| Compound | Case | Theory | Remark | Result |
|---|---|---|---|---|
| the aqueous cleavage of the Si-Si bond of Si(OSiH3)(SiH3)2-SiH3 (a cluster model of silicon under its native oxide) by HF2⁻ | 3 further explicit waters, etchant at 1 mol/L, associative path | PBE0-D3(BJ)/SMD//B3LYP-D4 | this method missed its lab check; in ωB97M-V/SMD it lies below a neighboring minimum, so is no barrier from that side | ΔG‡ of TS2 (Si–Si scission, 25 °C) measured from the separated reactants 83.9 kJ/mol; free energy of the third transition state (2 hydrogen transfers) relative to the isolated reactants at 25 °C 87.9 kJ/mol |
| aqueous HF + H₃O⁺ attack breaking the Si-O bond of Si(CF₃)(OH)₂-OSiH₃ (cluster model of a low-k dielectric film or a silane monolayer) | associative reaction path, 1 M etchant as a preformed complex, 3 added explicit waters | LC-ωPBE-D3(BJ)/SMD//B3LYP-D4 | this method missed its lab check; in ωB97M-V/SMD it lies below a neighboring minimum, so is no barrier from that side | TS2 free energy referenced to the free reactants (H-transfer step, T = 25 °C) 25.8 kJ/mol |
| oxidation of the Si–Sn bond in the SiGeSn cluster model SiH₃-SnH₃ by HO₂⁻ in water | microsolvated by 3 additional H2O, c(etchant) = 1 mol/L, oxidation in multiple steps | LC-ωPBE-D3(BJ)/SMD//B3LYP-D4 | this method missed its lab check; no saddle was found, so a constrained structure stands in for it; in ωB97M-V/SMD it lies below a neighboring minimum, so is no barrier from that side | ΔG(isolated reactants → transition state 2) for cleavage of the Si–Sn bond at 25 °C 26.2 kJ/mol |
| aqueous cleavage of the Si-O bond of Si(OH)2-O in the ring Si(OH)2O(SiH2O)4 (a cluster model of SiO2) by HF with H3PO4 | associative reaction path, 1 M etchant as a preformed complex, 3 added explicit waters | LC-ωPBE-D3(BJ)/SMD//B3LYP-D4 | this method missed its lab check; in ωB97M-V/SMD it lies below a neighboring minimum, so is no barrier from that side | TS2 free energy referenced to the free reactants (H-transfer step, T = 25 °C) 21.8 kJ/mol |
| aqueous cleavage of the Si-Si bond of Si(OH)₃-SiH₂PH₂ (a cluster model of phosphorus-doped silicon) by OH⁻ | associative pathway, 3 additional explicit waters, etchant concentration 1 mol/L | LC-ωPBE-D3(BJ)/SMD//B3LYP-D4 | this method missed its lab check; in ωB97M-V/SMD it lies below a neighboring minimum, so is no barrier from that side | ΔG‡ of TS2 (Si–Si scission, 25 °C) measured from the separated reactants 32.2 kJ/mol |
| aqueous In-O scission with the HF/H₃O⁺ pair as the etchant (In(OH)F(H₂O)-OIn(OH)₂(H₂O) cluster for In₂O₃) | 3 more waters included explicitly, 1 mol dm⁻³ etchant with its components already associated, metal first takes up the new ligand | r2SCAN-D4/SMD//B3LYP-D4 | this method missed its lab check; a structure keeps a stray imaginary mode; includes the metal's uptake of water; the metal may hold too few waters; forms with a further bridge, which can be much lower, were left out | ΔG‡_TS2 vs. infinitely separated reactants, In-O formation with In-O scission, 25 °C -104.2 kJ/mol |
| Si-O bond breaking by H₃PO₄(aq) in SiO₂ modeled as a Si(OH)F₂-OSiH₃ cluster | associative pathway, 4 additional explicit waters, etchant concentration 1 mol/L | r2SCAN-D4/SMD//B3LYP-D4 | this method missed its lab check; in ωB97M-V/SMD it lies below a neighboring minimum, so is no barrier from that side | TS2 free energy referenced to the free reactants (H-transfer step, T = 25 °C) 29.0 kJ/mol |
| reaction SiH(SiH₃)₂-SiH₃ + F⁻ (Si-Si cleavage, aqueous, Si cluster model) | no extra explicit H2O, [etchant] = 1 M, associative mechanism | ωB97M-V/SMD//B3LYP-D4 | this method missed its lab check; no saddle was found, so a constrained structure stands in for it; with so few waters the separated reactants lie too high, so the etchant seems too reactive | ΔG‡ of TS2 (Si–Si scission, 25 °C) measured from the separated reactants 38.3 kJ/mol |